DFT results

| Crystal | Symmetry | System | Method | Remark | Theoretical biaxial strength at the first true-stress peak [GPa] | in-plane equibiaxial strain ΔL/L0 at the stress peak [%] |
|---|---|---|---|---|---|---|
| Ru | P6_3/mmc | in biaxial tension in (11-20), equal strains in the plane, free along its normal | GGA-PBEsol | not checked against measurements; in r2SCAN an instability sets in before the peak | 49.6 | 14 |